Relaxed structures from a DFT study of Cu on Zn's site at the threading edge (a-type) dislocation in ZnO (P63mc)

They can include metastable forms and reference structures, such as a clean host or a free molecule. Learned potentials proposed many of the starting structures, and made any amorphous part.

The defect in the perfect supercell (CuO336Zn335, net moment 1 μB), relaxed in r2SCAN:
672
Lattice="17.7938 -19.6126 0 21.0291 19.6126 0 0 0 10.4225" pbc="T T T"
O 17.805 -17.752 1.986
O 16.183 -14.946 1.958
O 19.417 -14.938 1.966
O 22.648 -14.942 1.969
O 11.326 -12.142 1.964
O 14.561 -12.143 1.963
O 17.795 -12.14 1.962
O 21.032 -12.138 1.966
O 24.265 -12.14 1.967
O 9.707 -9.34 1.966
O 12.942 -9.34 1.965
O 16.176 -9.339 1.965
O 19.412 -9.338 1.965
O 22.648 -9.337 1.966
O 25.883 -9.339 1.966
O 8.088 -6.537 1.968
O 11.323 -6.538 1.966
O 14.558 -6.537 1.966
O 17.793 -6.537 1.965
O 21.029 -6.536 1.966
O 24.265 -6.536 1.966
O 27.5 -6.537 1.966
O 30.735 -6.538 1.966
O 6.469 -3.735 1.97
O 9.704 -3.736 1.968
O 12.94 -3.736 1.967
O 16.175 -3.735 1.966
O 19.411 -3.735 1.966
O 22.646 -3.735 1.966
O 25.882 -3.735 1.966
O 29.117 -3.736 1.965
O 32.352 -3.737 1.965
O 1.617 -0.933 1.971
O 4.85 -0.933 1.974
O 8.086 -0.934 1.97
O 11.321 -0.934 1.968
O 14.557 -0.934 1.967
O 17.793 -0.934 1.966
O 21.029 -0.934 1.966
O 24.265 -0.933 1.966
O 27.5 -0.933 1.965
O 30.735 -0.934 1.964
O 33.97 -0.936 1.962
O 37.204 -0.941 1.966
O 3.234 1.868 1.971
O 6.467 1.867 1.969
O 9.703 1.867 1.968
O 12.939 1.867 1.967
O 16.175 1.867 1.967
O 19.411 1.868 1.966
O 22.647 1.868 1.966
O 25.883 1.868 1.965
O 29.119 1.868 1.964
O 32.355 1.867 1.962
O 35.594 1.864 1.958
O 8.087 4.669 1.968
O 11.322 4.669 1.968
O 14.558 4.668 1.967
O 17.794 4.669 1.966
O 21.03 4.669 1.966
O 24.266 4.67 1.966
O 27.502 4.67 1.965
O 30.738 4.669 1.964
O 33.975 4.667 1.961
O 9.706 7.471 1.967
O 12.941 7.47 1.967
O 16.176 7.47 1.967
O 19.412 7.47 1.966
O 22.648 7.471 1.966
O 25.883 7.471 1.966
O 29.119 7.472 1.965
O 11.323 10.273 1.966
O 14.558 10.271 1.966
O 17.794 10.271 1.967
O 21.03 10.272 1.967
O 24.265 10.273 1.967
O 27.5 10.274 1.966
O 16.176 13.072 1.966
O 19.412 13.073 1.967
O 22.647 13.075 1.968
O 25.881 13.077 1.968
O 17.793 15.872 1.966
O 21.029 15.875 1.969
O 24.263 15.879 1.969
Zn 14.565 -15.88 2.584
Zn 17.802 -15.883 2.583
Zn 21.029 -15.875 2.597
Zn 12.944 -13.078 2.59
Zn 16.179 -13.079 2.587
Zn 19.413 -13.071 2.591
Zn 22.647 -13.073 2.594
Zn 11.324 -10.275 2.592
Zn 14.559 -10.275 2.591
Zn 17.794 -10.273 2.591
Zn 21.03 -10.27 2.593
Zn 24.265 -10.272 2.594
Zn 27.5 -10.273 2.594
Zn 9.706 -7.472 2.594
Zn 12.941 -7.473 2.593
Zn 16.176 -7.471 2.592
Zn 19.411 -7.47 2.592
Zn 22.647 -7.469 2.593
Zn 25.882 -7.471 2.593
Zn 29.117 -7.472 2.593
Zn 4.851 -4.669 2.597
Zn 8.087 -4.67 2.596
Zn 11.322 -4.67 2.594
Zn 14.558 -4.67 2.594
Zn 17.793 -4.669 2.593
Zn 21.029 -4.669 2.593
Zn 24.265 -4.668 2.593
Zn 27.5 -4.669 2.593
Zn 30.734 -4.67 2.592
Zn 3.233 -1.868 2.602
Zn 6.469 -1.868 2.599
Zn 9.704 -1.868 2.596
Zn 12.94 -1.868 2.594
Zn 16.175 -1.868 2.594
Zn 19.411 -1.867 2.593
Zn 22.647 -1.867 2.593
Zn 25.883 -1.867 2.593
Zn 29.118 -1.868 2.592
Zn 32.352 -1.868 2.591
Zn 35.585 -1.872 2.591
Zn 1.619 0.933 2.607
Zn 4.851 0.935 2.602
Zn 8.085 0.934 2.597
Zn 11.321 0.934 2.595
Zn 14.557 0.934 2.594
Zn 17.793 0.934 2.594
Zn 21.029 0.934 2.593
Zn 24.265 0.935 2.593
Zn 27.502 0.935 2.592
Zn 30.738 0.934 2.591
Zn 33.975 0.933 2.587
Zn 37.214 0.93 2.584
Zn 6.47 3.736 2.596
Zn 9.705 3.735 2.595
Zn 12.94 3.735 2.594
Zn 16.176 3.735 2.594
Zn 19.412 3.735 2.594
Zn 22.648 3.736 2.593
Zn 25.884 3.736 2.592
Zn 29.12 3.736 2.591
Zn 32.357 3.735 2.59
Zn 8.088 6.538 2.595
Zn 11.323 6.537 2.594
Zn 14.558 6.536 2.594
Zn 17.794 6.537 2.594
Zn 21.03 6.537 2.594
Zn 24.266 6.537 2.593
Zn 27.501 6.537 2.593
Zn 30.737 6.537 2.591
Zn 12.941 9.338 2.594
Zn 16.176 9.338 2.594
Zn 19.412 9.338 2.594
Zn 22.648 9.339 2.594
Zn 25.883 9.339 2.594
Zn 29.118 9.339 2.593
Zn 14.558 12.139 2.593
Zn 17.794 12.139 2.594
Zn 21.029 12.14 2.595
Zn 24.265 12.141 2.595
Zn 27.499 12.142 2.594
Zn 16.174 14.94 2.593
Zn 19.411 14.941 2.594
Zn 22.646 14.942 2.596
Zn 21.027 17.743 2.597
O 14.56 -15.877 4.563
O 17.796 -15.873 4.565
O 21.031 -15.878 4.575
O 12.942 -13.076 4.568
O 16.177 -13.074 4.566
O 19.413 -13.072 4.569
O 22.648 -13.074 4.573
O 11.324 -10.273 4.57
O 14.559 -10.273 4.57
O 17.794 -10.272 4.57
O 21.03 -10.271 4.571
O 24.265 -10.272 4.572
O 27.5 -10.274 4.572
O 9.705 -7.471 4.572
O 12.94 -7.471 4.571
O 16.176 -7.471 4.571
O 19.411 -7.47 4.571
O 22.647 -7.47 4.571
O 25.882 -7.471 4.572
O 29.117 -7.472 4.572
O 4.851 -4.669 4.575
O 8.086 -4.669 4.574
O 11.322 -4.67 4.573
O 14.557 -4.669 4.572
O 17.793 -4.669 4.572
O 21.029 -4.669 4.571
O 24.264 -4.668 4.571
O 27.5 -4.669 4.571
O 30.734 -4.67 4.571
O 3.233 -1.867 4.58
O 6.468 -1.867 4.577
O 9.703 -1.868 4.574
O 12.939 -1.868 4.573
O 16.175 -1.868 4.572
O 19.411 -1.867 4.572
O 22.647 -1.867 4.571
O 25.882 -1.867 4.571
O 29.117 -1.868 4.57
O 32.352 -1.869 4.57
O 35.586 -1.872 4.569
O 1.622 0.931 4.585
O 4.851 0.935 4.58
O 8.086 0.934 4.575
O 11.321 0.934 4.574
O 14.557 0.934 4.573
O 17.793 0.934 4.572
O 21.029 0.934 4.572
O 24.265 0.934 4.571
O 27.501 0.934 4.57
O 30.736 0.934 4.569
O 33.97 0.932 4.566
O 37.203 0.93 4.565
O 6.471 3.735 4.575
O 9.705 3.735 4.574
O 12.94 3.735 4.573
O 16.176 3.735 4.572
O 19.412 3.736 4.572
O 22.648 3.736 4.572
O 25.883 3.736 4.571
O 29.119 3.736 4.57
O 32.354 3.735 4.568
O 8.088 6.537 4.573
O 11.323 6.537 4.573
O 14.558 6.536 4.572
O 17.794 6.537 4.572
O 21.03 6.537 4.572
O 24.265 6.537 4.572
O 27.501 6.538 4.571
O 30.736 6.537 4.57
O 12.941 9.338 4.572
O 16.176 9.338 4.572
O 19.412 9.338 4.572
O 22.648 9.339 4.572
O 25.883 9.339 4.572
O 29.117 9.339 4.571
O 14.558 12.139 4.572
O 17.794 12.139 4.572
O 21.03 12.14 4.573
O 24.265 12.141 4.573
O 27.499 12.142 4.573
O 16.175 14.94 4.571
O 19.411 14.941 4.573
O 22.647 14.942 4.575
O 21.031 17.743 4.575
Zn 17.79 -17.742 5.184
Zn 16.177 -14.943 5.191
Zn 19.411 -14.94 5.195
Zn 22.647 -14.941 5.201
Zn 11.325 -12.142 5.197
Zn 14.56 -12.142 5.196
Zn 17.794 -12.14 5.196
Zn 21.03 -12.139 5.199
Zn 24.265 -12.14 5.2
Zn 9.707 -9.34 5.199
Zn 12.941 -9.34 5.198
Zn 16.176 -9.339 5.197
Zn 19.411 -9.338 5.198
Zn 22.647 -9.338 5.199
Zn 25.882 -9.338 5.199
Zn 8.088 -6.538 5.2
Zn 11.323 -6.538 5.199
Zn 14.558 -6.537 5.199
Zn 17.793 -6.537 5.198
Zn 21.029 -6.536 5.198
Zn 24.265 -6.536 5.199
Zn 27.5 -6.537 5.199
Zn 30.735 -6.538 5.199
Zn 6.469 -3.736 5.203
Zn 9.705 -3.736 5.201
Zn 12.94 -3.736 5.2
Zn 16.175 -3.736 5.199
Zn 19.411 -3.735 5.199
Zn 22.647 -3.735 5.199
Zn 25.882 -3.735 5.198
Zn 29.117 -3.736 5.198
Zn 32.352 -3.736 5.198
Zn 1.615 -0.935 5.21
Zn 4.851 -0.933 5.205
Zn 8.086 -0.934 5.203
Zn 11.322 -0.934 5.201
Zn 14.557 -0.934 5.2
Zn 17.793 -0.934 5.199
Zn 21.029 -0.934 5.199
Zn 24.265 -0.933 5.198
Zn 27.5 -0.933 5.198
Zn 30.735 -0.934 5.197
Zn 33.97 -0.934 5.196
Zn 37.203 -0.935 5.195
Zn 3.234 1.87 5.21
Zn 6.469 1.869 5.204
Zn 9.704 1.868 5.202
Zn 12.94 1.867 5.2
Zn 16.175 1.867 5.199
Zn 19.411 1.867 5.199
Zn 22.647 1.868 5.199
Zn 25.883 1.868 5.198
Zn 29.119 1.868 5.197
Zn 32.354 1.867 5.195
Zn 35.588 1.867 5.191
Zn 8.088 4.67 5.201
Zn 11.323 4.669 5.2
Zn 14.558 4.669 5.2
Zn 17.794 4.669 5.199
Zn 21.03 4.669 5.199
Zn 24.266 4.669 5.199
Zn 27.501 4.67 5.198
Zn 30.737 4.669 5.197
Zn 33.973 4.668 5.194
Zn 9.706 7.472 5.2
Zn 12.941 7.471 5.2
Zn 16.176 7.47 5.199
Zn 19.412 7.47 5.199
Zn 22.648 7.471 5.199
Zn 25.883 7.471 5.199
Zn 29.119 7.471 5.198
Zn 11.323 10.273 5.199
Zn 14.558 10.272 5.199
Zn 17.794 10.272 5.199
Zn 21.029 10.272 5.2
Zn 24.265 10.273 5.2
Zn 27.5 10.273 5.199
Zn 16.176 13.073 5.199
Zn 19.411 13.073 5.2
Zn 22.646 13.074 5.201
Zn 25.882 13.075 5.201
Zn 17.793 15.875 5.199
Zn 21.028 15.875 5.201
Zn 24.263 15.876 5.204
O 17.785 -17.74 7.162
O 16.174 -14.941 7.168
O 19.414 -14.939 7.171
O 22.647 -14.942 7.179
O 11.325 -12.141 7.175
O 14.56 -12.141 7.174
O 17.794 -12.14 7.175
O 21.03 -12.139 7.177
O 24.265 -12.14 7.178
O 9.706 -9.339 7.177
O 12.941 -9.339 7.176
O 16.176 -9.338 7.176
O 19.412 -9.338 7.176
O 22.648 -9.338 7.177
O 25.883 -9.339 7.178
O 8.087 -6.537 7.179
O 11.323 -6.537 7.178
O 14.558 -6.537 7.177
O 17.793 -6.537 7.177
O 21.029 -6.536 7.177
O 24.265 -6.536 7.177
O 27.5 -6.537 7.177
O 30.735 -6.538 7.177
O 6.468 -3.734 7.181
O 9.704 -3.735 7.179
O 12.939 -3.736 7.178
O 16.175 -3.735 7.178
O 19.411 -3.735 7.177
O 22.646 -3.735 7.177
O 25.882 -3.735 7.177
O 29.117 -3.736 7.176
O 32.352 -3.737 7.176
O 1.613 -0.926 7.192
O 4.849 -0.932 7.184
O 8.085 -0.934 7.181
O 11.321 -0.934 7.179
O 14.557 -0.934 7.178
O 17.793 -0.934 7.178
O 21.029 -0.934 7.177
O 24.264 -0.933 7.177
O 27.5 -0.934 7.176
O 30.735 -0.934 7.175
O 33.97 -0.935 7.175
O 37.203 -0.938 7.171
O 3.226 1.868 7.192
O 6.465 1.867 7.184
O 9.702 1.867 7.18
O 12.939 1.867 7.179
O 16.175 1.867 7.178
O 19.411 1.868 7.178
O 22.647 1.868 7.177
O 25.883 1.868 7.177
O 29.118 1.868 7.176
O 32.353 1.867 7.174
O 35.585 1.869 7.168
O 8.087 4.669 7.179
O 11.322 4.669 7.179
O 14.558 4.668 7.178
O 17.794 4.669 7.178
O 21.03 4.669 7.178
O 24.265 4.67 7.177
O 27.501 4.67 7.176
O 30.737 4.67 7.175
O 33.971 4.669 7.173
O 9.706 7.471 7.178
O 12.941 7.47 7.178
O 16.176 7.47 7.178
O 19.412 7.47 7.178
O 22.648 7.471 7.178
O 25.883 7.472 7.177
O 29.118 7.472 7.177
O 11.323 10.273 7.178
O 14.558 10.271 7.178
O 17.794 10.271 7.178
O 21.03 10.272 7.178
O 24.265 10.274 7.178
O 27.5 10.274 7.178
O 16.176 13.073 7.177
O 19.412 13.073 7.178
O 22.647 13.075 7.179
O 25.881 13.077 7.18
O 17.793 15.874 7.177
O 21.028 15.876 7.179
O 24.262 15.881 7.183
Zn 14.561 -15.878 7.799
Zn 17.793 -15.874 7.798
Zn 21.027 -15.871 7.806
Zn 12.943 -13.076 7.801
Zn 16.177 -13.076 7.801
Zn 19.412 -13.074 7.803
Zn 22.647 -13.073 7.805
Zn 11.324 -10.274 7.803
Zn 14.559 -10.274 7.803
Zn 17.794 -10.273 7.803
Zn 21.029 -10.271 7.804
Zn 24.265 -10.272 7.805
Zn 27.5 -10.273 7.805
Zn 9.705 -7.472 7.805
Zn 12.941 -7.472 7.804
Zn 16.176 -7.471 7.804
Zn 19.411 -7.47 7.804
Zn 22.647 -7.47 7.804
Zn 25.882 -7.471 7.804
Zn 29.117 -7.472 7.804
Zn 4.851 -4.668 7.808
Zn 8.087 -4.669 7.807
Zn 11.322 -4.67 7.806
Zn 14.558 -4.67 7.805
Zn 17.793 -4.669 7.804
Zn 21.029 -4.669 7.804
Zn 24.264 -4.668 7.804
Zn 27.5 -4.669 7.804
Zn 30.735 -4.67 7.804
Zn 3.231 -1.865 7.811
Zn 6.468 -1.867 7.809
Zn 9.704 -1.868 7.807
Zn 12.939 -1.868 7.806
Zn 16.175 -1.868 7.805
Zn 19.411 -1.867 7.804
Zn 22.647 -1.867 7.804
Zn 25.882 -1.867 7.804
Zn 29.118 -1.868 7.803
Zn 32.353 -1.868 7.803
Zn 35.587 -1.869 7.803
Zn 1.597 0.946 7.799
Zn 4.847 0.935 7.811
Zn 8.085 0.934 7.808
Zn 11.321 0.934 7.807
Zn 14.557 0.934 7.806
Zn 17.793 0.934 7.805
Zn 21.029 0.934 7.804
Zn 24.265 0.934 7.804
Zn 27.501 0.934 7.803
Zn 30.736 0.934 7.802
Zn 33.972 0.934 7.801
Zn 37.202 0.933 7.798
Zn 6.469 3.737 7.808
Zn 9.705 3.735 7.807
Zn 12.94 3.735 7.806
Zn 16.176 3.735 7.805
Zn 19.412 3.735 7.805
Zn 22.648 3.736 7.804
Zn 25.884 3.736 7.804
Zn 29.119 3.736 7.803
Zn 32.355 3.735 7.801
Zn 8.088 6.538 7.806
Zn 11.323 6.537 7.806
Zn 14.558 6.537 7.805
Zn 17.794 6.537 7.805
Zn 21.03 6.537 7.805
Zn 24.266 6.537 7.804
Zn 27.501 6.537 7.804
Zn 30.736 6.537 7.803
Zn 12.941 9.338 7.805
Zn 16.176 9.338 7.805
Zn 19.412 9.338 7.805
Zn 22.648 9.339 7.805
Zn 25.883 9.339 7.805
Zn 29.118 9.339 7.804
Zn 14.558 12.14 7.804
Zn 17.793 12.139 7.805
Zn 21.029 12.14 7.806
Zn 24.264 12.141 7.806
Zn 27.499 12.142 7.806
Zn 16.175 14.941 7.804
Zn 19.41 14.941 7.805
Zn 22.645 14.942 7.808
Zn 21.022 17.743 7.806
O 14.567 -15.882 9.778
O 17.812 -15.863 9.765
O 21.031 -15.873 9.785
O 12.944 -13.078 9.78
O 16.179 -13.08 9.78
O 19.417 -13.067 9.781
O 22.649 -13.073 9.783
O 11.324 -10.274 9.782
O 14.559 -10.275 9.781
O 17.794 -10.272 9.781
O 21.031 -10.268 9.782
O 24.265 -10.272 9.783
O 27.499 -10.274 9.783
O 9.705 -7.471 9.784
O 12.94 -7.472 9.783
O 16.175 -7.471 9.782
O 19.411 -7.47 9.782
O 22.647 -7.469 9.783
O 25.882 -7.471 9.783
O 29.117 -7.472 9.783
O 4.848 -4.663 9.787
O 8.085 -4.668 9.786
O 11.321 -4.669 9.784
O 14.557 -4.669 9.783
O 17.793 -4.669 9.783
O 21.029 -4.668 9.783
O 24.264 -4.668 9.783
O 27.5 -4.669 9.782
O 30.734 -4.67 9.782
O 3.221 -1.853 9.791
O 6.463 -1.864 9.788
O 9.701 -1.867 9.786
O 12.938 -1.868 9.784
O 16.175 -1.867 9.783
O 19.411 -1.867 9.783
O 22.647 -1.867 9.783
O 25.882 -1.867 9.782
O 29.118 -1.868 9.782
O 32.352 -1.869 9.781
O 35.583 -1.878 9.781
O 4.833 0.938 9.791
O 8.079 0.934 9.787
O 11.319 0.934 9.785
O 14.556 0.934 9.784
O 17.793 0.934 9.783
O 21.029 0.934 9.783
O 24.265 0.935 9.782
O 27.501 0.935 9.782
O 30.738 0.934 9.781
O 33.976 0.933 9.78
O 37.202 0.911 9.765
O 1.583 0.954 9.796
O 6.469 3.735 9.786
O 9.704 3.734 9.785
O 12.94 3.735 9.784
O 16.176 3.735 9.784
O 19.412 3.735 9.783
O 22.648 3.736 9.783
O 25.884 3.736 9.782
O 29.12 3.736 9.781
O 32.357 3.735 9.78
O 8.088 6.537 9.784
O 11.323 6.536 9.784
O 14.558 6.536 9.784
O 17.794 6.537 9.784
O 21.03 6.537 9.783
O 24.266 6.538 9.783
O 27.501 6.538 9.782
O 30.737 6.537 9.781
O 12.94 9.338 9.783
O 16.176 9.338 9.783
O 19.412 9.338 9.784
O 22.648 9.339 9.784
O 25.883 9.34 9.784
O 29.117 9.34 9.783
O 14.557 12.139 9.783
O 17.794 12.139 9.783
O 21.03 12.14 9.784
O 24.265 12.142 9.785
O 27.498 12.144 9.785
O 16.173 14.938 9.782
O 19.411 14.939 9.784
O 22.647 14.944 9.786
O 21.026 17.741 9.785
Cu 17.82 -17.76 10.395
Zn 16.19 -14.952 10.402
Zn 19.413 -14.936 10.41
Zn 22.648 -14.938 10.413
Zn 11.327 -12.143 10.408
Zn 14.562 -12.145 10.407
Zn 17.795 -12.141 10.406
Zn 21.032 -12.136 10.41
Zn 24.266 -12.139 10.411
Zn 9.707 -9.34 10.41
Zn 12.942 -9.341 10.409
Zn 16.176 -9.339 10.409
Zn 19.411 -9.338 10.409
Zn 22.648 -9.336 10.41
Zn 25.883 -9.338 10.41
Zn 8.088 -6.537 10.412
Zn 11.323 -6.538 10.411
Zn 14.558 -6.538 10.41
Zn 17.793 -6.537 10.41
Zn 21.029 -6.536 10.41
Zn 24.265 -6.536 10.41
Zn 27.5 -6.537 10.41
Zn 30.735 -6.538 10.41
Zn 6.468 -3.734 10.414
Zn 9.704 -3.736 10.412
Zn 12.94 -3.736 10.411
Zn 16.175 -3.736 10.41
Zn 19.411 -3.735 10.41
Zn 22.646 -3.735 10.41
Zn 25.882 -3.735 10.41
Zn 29.117 -3.735 10.409
Zn 32.352 -3.736 10.409
Zn 1.6 -0.933 10.421
Zn 4.847 -0.931 10.419
Zn 8.084 -0.934 10.414
Zn 11.321 -0.934 10.412
Zn 14.557 -0.934 10.411
Zn 17.793 -0.934 10.41
Zn 21.029 -0.934 10.41
Zn 24.265 -0.933 10.41
Zn 27.5 -0.933 10.409
Zn 30.736 -0.934 10.408
Zn 33.971 -0.935 10.406
Zn 37.199 -0.939 10.41
Zn 3.225 1.882 10.421
Zn 6.461 1.868 10.414
Zn 9.7 1.867 10.412
Zn 12.938 1.867 10.411
Zn 16.175 1.867 10.411
Zn 19.411 1.868 10.41
Zn 22.647 1.868 10.41
Zn 25.884 1.868 10.409
Zn 29.12 1.868 10.408
Zn 32.357 1.867 10.407
Zn 35.602 1.861 10.402
Zn 8.087 4.669 10.412
Zn 11.322 4.668 10.412
Zn 14.558 4.668 10.411
Zn 17.794 4.669 10.411
Zn 21.03 4.669 10.41
Zn 24.266 4.669 10.41
Zn 27.502 4.67 10.409
Zn 30.739 4.669 10.408
Zn 33.978 4.666 10.405
Zn 9.706 7.471 10.411
Zn 12.941 7.47 10.411
Zn 16.176 7.47 10.411
Zn 19.412 7.47 10.411
Zn 22.648 7.471 10.41
Zn 25.884 7.471 10.41
Zn 29.119 7.471 10.409
Zn 11.323 10.273 10.41
Zn 14.558 10.271 10.411
Zn 17.794 10.271 10.411
Zn 21.03 10.272 10.411
Zn 24.265 10.274 10.411
Zn 27.5 10.275 10.41
Zn 16.175 13.072 10.41
Zn 19.411 13.072 10.411
Zn 22.647 13.075 10.412
Zn 25.881 13.079 10.412
Zn 17.791 15.871 10.41
Zn 21.026 15.873 10.413
Zn 24.26 15.884 10.414
